First-principles data

- Si-centred dangling bond with C₃ back-bonds near the nitrogen-incorporated SiO2/4H-SiC polar-face interfaces, 0.7 Å into the 4H-SiC from interface 1, the Si face, (0001), of 4H-SiC against nitrided SiO2, total charge 0, reaction: Si• + HF → Si-F + H: r2SCAN + harmonic transition-state theory (remark: one path at one site in one model; the products have a lower arrangement; only H's modes are counted; no tunnelling; not checked against measurements) kinetic isotope effect on the reverse rate, hydrogen over deuterium (at 125 °C) 1.2, kinetic isotope effect on the reverse rate, hydrogen over deuterium (at 400 °C) 1.3
- Ge dangling bond back-bonded to two Ge and one O near the GeO2/Ge(001) interface, 0.9 Å into the Ge from interface 1, total charge 0, reaction: Ge-H + H′2 → Ge-H′ + HH′: r2SCAN + harmonic transition-state theory (remark: one path at one site in one model; an end point may not be fully relaxed; more than one step, with one saddle converged; the path dips below its end; only H's modes are counted; no tunnelling; not checked against measurements) kinetic isotope effect on the reverse rate, hydrogen over deuterium (at 125 °C) 2.7, kinetic isotope effect on the reverse rate, hydrogen over deuterium (at 400 °C) 2.3
- regular O atom near the a-SiO2/a-InGaZnO4 interface, 1.2 Å into the amorphous InGaZnO4 from interface 2, total charge +1, reaction: O-H → H on another O, sought towards the channel's middle: r2SCAN + harmonic transition-state theory (remark: one path at one site in one model; only H's modes are counted; no tunnelling; not checked against measurements) kinetic isotope effect on the reverse rate, hydrogen over deuterium (at 125 °C) 3.7, kinetic isotope effect on the reverse rate, hydrogen over deuterium (at 400 °C) 2.3
- near-interface Si dangling bond backed by three O, SiO2 on Si(001), 3.1 Å into the amorphous SiO2 from interface 1, total charge 0, reaction: Si• + H2 → Si-H + H: r2SCAN + harmonic transition-state theory (remark: one path at one site in one model; an end point may not be fully relaxed; the products have a lower arrangement; only H's modes are counted; no tunnelling; the same calculation in HSE06 missed its lab check) kinetic isotope effect on the reverse rate, hydrogen over deuterium (at 125 °C) 2.3, kinetic isotope effect on the reverse rate, hydrogen over deuterium (at 400 °C) 1.8